FePt5Zn4 (P4/mmm) by HISS => calculated Eg 0.00 eV
Hf2Ni2Au (P4/mbm), (100) surface, 10.4 Å film by DFT (LDA) => calculated Eg 0.00 eV
TiPdGe (P-6m2), (11-20) slab, 4.3 Å thick film by rMS-RPBEl => calculated Eg 0.00 eV
Hf2CuGe, (010) film, about 8 Å thick (on the ordered crystal's own axes), with Ni for the outermost Cu by DFT-HSE06 => calculated Eg 0.00 eV
In2GaBNP3 (P1) by DFT-HSE06 => calculated Eg 0.78 eV
IrRhCoNi (R3m), (11-20) slab, 5.3 Å thick film by DFT-HSE06 => calculated Eg 0.00 eV
Pd4Cu3InSn (Cm) by HSEsol => calculated Eg 0.00 eV
RhPt2Bi4 (C2/m) by DFT-r2SCAN => calculated Eg 0.00 eV
AgNbO3 (Pm-3m) by GW (G0W0@r2SCAN) => calculated Eg 2.45 eV; vs experimental value: AgNbO3 (perovskite): band gap = 2.7 eV (approximate value)
Sc5CN4 (I4/m), (110) surface, 10.1 Å film by DFT-r2SCAN => calculated Eg 0.00 eV
Pd5Ag4 (I4/mmm), (100) slab, 16.8 Å thick film by DFT-PBEsol => calculated Eg 0.00 eV
Nb6Cu7 (R-3m), (10-11) surface, 4.2 Å film by DFT-PBEsol => calculated Eg 0.00 eV
Hf2S3 (R-3), (11-20) slab, 12.1 Å thick film by HISS => calculated Eg 0.00 eV
Co3Ni2Si5 (P4/mmm) by DFT-r2SCAN => calculated Eg 0.00 eV
TaV4Ga3 (Immm) by DFT-HSE06 => calculated Eg 0.00 eV
Hf4CN3 (P4/mmm), (110) slab, 4.5 Å thick film by DFT-HSE06 => calculated Eg 0.00 eV
MgScCu2 (P63/mmc) by DFT-HSE06 => calculated Eg 0.00 eV
SnGe2 (Imma), (110) slab, 9.9-Å-thick slab passivated with hydrogen by DFT-HSE06 => calculated Eg 1.59 eV
K2AgAuSe2 (Amm2) by HISS => calculated Eg 0.93 eV
In2AlAs3 (Cmc21), (110) slab, 12.4 Å thick film by DFT-HSE06 => calculated Eg 1.75 eV
Y3Au3Ag3In2Ga (Imm2) by DFT-PBEsol => calculated Eg 0.00 eV
K2MnCl4Br2 (I4/mmm) by DFT-HSE06 => calculated Eg 1.25 eV
TiNbRu2 (P4/mmm), (110) surface, 6.5 Å film by DFT-HSE06 => calculated Eg 0.00 eV
SrOs2O6 (P-31m), (10-11) surface, 6.8 Å film by DFT-PBEsol (remark: doubtful: the gap is so narrow that the bands may be crossed or inverted) => calculated Eg 0.10 eV